Computed values

a single Ni adatom at an A step (with a square microfacet) of Ti(0001) by transition-state theory on r2SCAN+rVV10 with PBEsol's prefactor (remark: this method missed its lab check on barriers) -> hopping rate per path for step descent at 25 °C 5.5e-08 s⁻¹, hopping rate per path for step descent at 100 °C 0.00051 s⁻¹, hopping rate per path for step descent at 250 °C 17 s⁻¹, hopping rate per path for step descent at 400 °C 5400 s⁻¹
*CH₃CH(CH₃)CH(CH₃)CH₃ → *CH₃CH(CH₃)C(CH₃)CH₃ + *H on the Al/Ru-terminated RuAl(110) facet by harmonic transition-state theory on RPBE//rev-vdW-DF2 (remark: the reactant is unbound in this method, so this means little) -> log10 of the rate constant of the forward reaction in s⁻¹ at 200 °C 0.4, log10 of the rate constant of the forward reaction in s⁻¹ at 300 °C 2.5, log10 of the rate constant of the forward reaction in s⁻¹ at 400 °C 4.0
O vacancy with one H inside, in amorphous InTaO (cation ratio In:Ta = 5:1), averaged over sites, Fermi level at EC, chemical potentials from ½O₂ and ½H₂ by HISS (remark: a learned potential made the glass; not checked against measurements; single trapped electrons weren't searched, and may be lower in hybrids) -> E_f (q = +1) 3.86 eV
amorphous In-Zn oxide (In:Zn = 1:2), O atom (bonded to 1 In and 4 Zn; to 1 In and 3 Zn without the defect; 3.03 Å from the defect) at an O vacancy holding one H (charge -1; as H on metal; the missing O was bonded to 4 Zn; nearest metals Zn at 1.7 Å, Zn at 1.8 Å, Zn at 2.3 Å, Zn at 3.2 Å and Zn at 3.4 Å) by LAK on r2SCAN geometries (remark: such values missed their lab check; a learned potential made the glass; it may ionize in a larger cell; metals trap two of the electrons, and in HSE06 such forms are almost never as stable as charge +1; includes a lasting rearrangement of the glass) -> ¹⁷O QCC (C_Q) -3.24 MHz